crystal	system	method	remark	result
methylated amorphous SiO₂ with 2.8 Si-CH₃/nm² and 1.4 OH/nm² (model of SiOCH)	reaction O-[C3H9Si]* + MoCl5 → O-MoCl4* + [C3H9Si]Cl at a full inhibitor layer of (dimethylamino)trimethylsilane (bound by SiMe3(NMe2) + H* → SiC3H9* + C2H7N; 0.7 per nm²), 1.45 nm² surface unit cell, gas-phase pressure of 10 Pa	transition-state theory on optB88-vdW//r2SCAN+rVV10	not checked against measurements; one patch of a glass that a learned potential made; the slab may have a lower form; with estimated vibrations	log10(net TOF / s⁻¹) at 250 °C, without competing reactions -12.2; log10(net TOF / s⁻¹) at 400 °C, without competing reactions -9.7; log10(net TOF / s⁻¹) at 550 °C, without competing reactions -8.0
amorphous Si3N4 with 4.3 NH2 and 4.3 NH per nm²	reaction [C6H4N3]* + MoCl5 → Cl* + [C6H4N3]MoCl4 at a full inhibitor layer of benzotriazole (bound by benzotriazole + NH2* → C6H4N3* + NH3; 3.4 per nm²), 1.16 nm² cell, gas at 10 Pa	transition-state theory on rev-vdW-DF2//r2SCAN+rVV10	not checked against measurements; from a constrained structure, not a true saddle; its edge-sharing tetrahedra may be unusually reactive; one patch of a glass that a learned potential made; the slab has a lower form; with estimated vibrations	log10(net TOF / s⁻¹) at 250 °C, without competing reactions -9.3; log10(net TOF / s⁻¹) at 400 °C, without competing reactions -7.7; log10(net TOF / s⁻¹) at 550 °C, without competing reactions -6.6
bare Ru(0001) slab	reaction HfCp(NMe2)3 → C11H22HfN3* + H* (by C-H scission; HfCp(NMe2)3 = (cyclopentadienyl)tris(dimethylamido)hafnium) at a full inhibitor layer of N,N-dimethylaniline (bound by PhNMe2 → C8H10N* + ½ H2; 1.9 per nm²), less one molecule per cell,, 1.57 nm² surface unit cell, gas-phase pressure of 10 Pa	transition-state theory on r2SCAN+rVV10	not checked against measurements; assumes that the H is carried off; with estimated vibrations	log10(net TOF / s⁻¹) at 150 °C, without competing reactions 4.1; log10(net TOF / s⁻¹) at 250 °C, without competing reactions 4.1; log10(net TOF / s⁻¹) at 350 °C, without competing reactions 4.0
bare W(110) slab	reaction [C2H6N]* + HfCl4 → Cl* + [C2H6N]HfCl3 at a full inhibitor layer of tris(dimethylamino)(methyl)silane (bound by SiMe(NMe2)3 → SiC5H15N2* + C2H6N*; 1.3 per nm²), 1.48 nm² surface unit cell, gas-phase pressure of 10 Pa	transition-state theory on optB88-vdW//r2SCAN+rVV10	not checked against measurements; an unconfirmed saddle; with estimated vibrations	log10(net TOF / s⁻¹) at 150 °C, without competing reactions -14.5; log10(net TOF / s⁻¹) at 250 °C, without competing reactions -12.0; log10(net TOF / s⁻¹) at 350 °C, without competing reactions -10.3
amorphous HfO2 with 6.7 OH per nm²	reaction O-H* + Hf(MeCp)2Me2 → O-Hf(MeCp)Me2* + MeCpH (Hf(MeCp)2Me2 = dimethylbis(methylcyclopentadienyl)hafnium) at a full inhibitor layer of bis(dimethylamino)dimethylsilane (bound by SiMe2(NMe2)2 + H* → SiC4H12N* + C2H7N; 1.7 per nm²), 1.19 nm² cell, gas at 10 Pa	transition-state theory on r2SCAN+rVV10	not checked against measurements; a higher saddle may lie on the way; a surface atom is drawn up, over an unknown barrier; an unconfirmed saddle; crowded by its periodic images; one patch of a glass that a learned potential made; with estimated vibrations	log10(net TOF / s⁻¹) at 150 °C, without competing reactions -34.2; log10(net TOF / s⁻¹) at 250 °C, without competing reactions -28.2; log10(net TOF / s⁻¹) at 350 °C, without competing reactions -24.1
amorphous WO₃ slab with a surface OH density of 4.1 per nm², modeling the native oxide on tungsten	reaction O-H* + MoO2Cl2 → O-MoO2Cl* + HCl at a full inhibitor layer of acetic acid (bound by AcOH + OH* → C2H3O2* + H2O; 3.4 per nm²), less one molecule per cell,, 1.46 nm² surface unit cell, gas-phase pressure of 10 Pa	transition-state theory on r2SCAN+rVV10	not checked against measurements; a structure isn't fully relaxed; one patch of a glass that a learned potential made; with estimated vibrations	log10(net TOF / s⁻¹) at 250 °C, without competing reactions -0.5; log10(net TOF / s⁻¹) at 400 °C, without competing reactions -0.5; log10(net TOF / s⁻¹) at 550 °C, without competing reactions -0.4
bare Mo(110) slab	reaction Hacac → acac* + H* (by O-H scission; Hacac = acetylacetone (enol)), 1.12 nm² surface unit cell, gas-phase pressure of 10 Pa	transition-state theory on optB88-vdW//r2SCAN+rVV10	r2SCAN+rVV10 missed its lab check on sticking probabilities; with estimated vibrations	log10(net TOF / s⁻¹) at 150 °C, without competing reactions 4.4; log10(net TOF / s⁻¹) at 250 °C, without competing reactions 4.4; log10(net TOF / s⁻¹) at 350 °C, without competing reactions 4.3; log10(net TOF / s⁻¹) at 450 °C, without competing reactions 4.3
TiN(111), with a full layer of O in the places of the next N, and H on one O in three	reaction O-[C5H13O2Si]* + Ru(EtCp)2 → O-Ru(EtCp)* + [C5H13O2Si]EtCp (Ru(EtCp)2 = bis(ethylcyclopentadienyl)ruthenium) at a full inhibitor layer of trimethoxy(propyl)silane (bound by Si(nPr)(OMe)3 + H* → SiC5H13O2* + CH4O; 1.8 per nm²), 1.62 nm² cell, gas at 10 Pa	transition-state theory on r2SCAN+rVV10	not checked against measurements; a surface atom is drawn up, over an unknown barrier; from a constrained structure, not a true saddle; other bonds change too; the final products' energy is unknown; with estimated vibrations	log10(net TOF / s⁻¹) at 150 °C, without competing reactions -65.4; log10(net TOF / s⁻¹) at 250 °C, without competing reactions -53.1; log10(net TOF / s⁻¹) at 350 °C, without competing reactions -44.7
amorphous Al₂O₃ with 7.2 OH/nm²	reaction pyrrole → NC4H4* + H* (by N-H scission), 1.11 nm² surface unit cell, gas-phase pressure of 10 Pa	transition-state theory on rev-vdW-DF2//r2SCAN+rVV10	this method missed its lab check on sticking probabilities; includes a surface proton's move; one patch of a glass that a learned potential made; the product can fall back, so it assumes a further step that takes 1 s; the slab has a lower form; with estimated vibrations	log10(net TOF / s⁻¹) at 150 °C, without competing reactions -20.9; log10(net TOF / s⁻¹) at 250 °C, without competing reactions -19.6; log10(net TOF / s⁻¹) at 350 °C, without competing reactions -18.7; log10(net TOF / s⁻¹) at 450 °C, without competing reactions -18.0
bare Cu(111) slab	reaction Ru(tmm)(CO)3 → Ru(tmm)(CO)2* + CO* (Ru(tmm)(CO)3 = tricarbonyl(trimethylenemethane)ruthenium) at a full inhibitor layer of 1-octanethiol (bound by OctSH → C8H17S* + ½ H2; 6.1 per nm²), 1.48 nm² surface unit cell, gas-phase pressure of 10 Pa	transition-state theory on rev-vdW-DF2//r2SCAN+rVV10	not checked against measurements; a surface atom is drawn up, over an unknown barrier; an inhibitor lifts off the surface, over an unknown barrier; from a constrained structure, not a true saddle; includes a rearrangement of the surface; the final products' energy is unknown; the inhibitors move aside, over an unknown barrier; with estimated vibrations	log10(net TOF / s⁻¹) at 150 °C, without competing reactions -60.0; log10(net TOF / s⁻¹) at 250 °C, without competing reactions -48.7; log10(net TOF / s⁻¹) at 350 °C, without competing reactions -40.9
wurtzite CoO(0001) with 5.7 bridging OH per nm² (a model of cobalt's native oxide)	reaction O-H* + HfCl4 → O-HfCl3* + HCl at a full inhibitor layer of aniline (bound by aniline + OH* → C6H6N* + H2O; 3.6 per nm²), 1.40 nm² cell, gas at 10 Pa	transition-state theory on r2SCAN+rVV10	not checked against measurements; a higher saddle may lie on the way; from a constrained structure, not a true saddle; the rate leaves out the wait in a deeper state, so may be far too fast; with estimated vibrations	log10(net TOF / s⁻¹) at 150 °C, without competing reactions 2.0; log10(net TOF / s⁻¹) at 250 °C, without competing reactions 3.8; log10(net TOF / s⁻¹) at 350 °C, without competing reactions 4.1